First-principles data

trigonal Ta<sub>3</sub>Si<sub>5</sub>C<sub>8</sub> in P3m1, Nb-for-Ta substitution (site 1 of 3), dopant: Nb, 16.7% | r2SCAN meta-GGA | density of states within about 0.4 eV of the Fermi energy 0.292 states/eV per atom
hexagonal Ca-Ag-In compound CaAg<sub>2</sub>In(10-10) slab in P6<sub>3</sub>/mmc, 8.2 Å thick film | r2SCAN meta-GGA | work function φ 3.38 eV
monoclinic Nb-Au compound Nb<sub>4</sub>Au(100) slab in C2/m, 6.7 Å thick film | r2SCAN meta-GGA | work function φ 3.54 eV
tetragonal V-Ru-Ir compound VRuIr<sub>6</sub> in P4/mmm, neutral vanadium-on-Ru antisite, supercell size: 32 atoms, reference: pure elements | DFT (PBEsol) | formation energy E<sub>f</sub> -1.92 eV
tetragonal Ti-V-Pd compound Ti<sub>2</sub>VPd<sub>9</sub> in P4/mmm, neutral vanadium-on-Ti antisite, 48 atoms per supercell | r2SCAN meta-GGA | mean radial displacement of the defect's first coordination shell (positive outward) 0.009 Å | largest host-atom relaxation distance 0.028 Å
W4MoS7Se3 in Cm, neutral W interstitial, 30-atom cell, from the pure elements | vdW-DF-cx (remark: doubtful: it includes the strain energy of another functional's geometry) | formation energy E<sub>f</sub> 4.10 eV
VPd6Cu2 in C2/m | HSE06 hybrid DFT | theoretical band gap 0.00 eV
monoclinic lead tin telluride PbSn<sub>4</sub>Te<sub>5</sub> in C2/m, Ag-for-Sn substitution (site 2 of 2), 1 in every 12 substituted | HSE06 hybrid DFT (remark: doubtful: it includes the strain energy of another functional's geometry) | substitutional energy 0.37 eV
tetragonal BeCN<sub>2</sub>(100) slab in I-4m2, 8.9 Å thick film | HISS | electron affinity 1.30 eV
hexagonal scandium zinc nitride Sc<sub>4</sub>ZnN<sub>3</sub> in P6<sub>3</sub>/mmc, Fe-for-Zn substitution, dopant: Fe, 25% | HSE06 hybrid DFT (remark: doubtful) | total spin moment m<sub>s</sub> of the cell 2.043 μ_B
Ta2W2Se7Te in Pm, Sc substituting for Ta (next to 5 Se and 1 Te), 1 in 4 | r2SCAN+rVV10 | substitutional energy -0.47 eV
Sr8AsP5 in I-4 | MGGAC | density of states within about 0.4 eV of the Fermi energy 0.873 states/eV per atom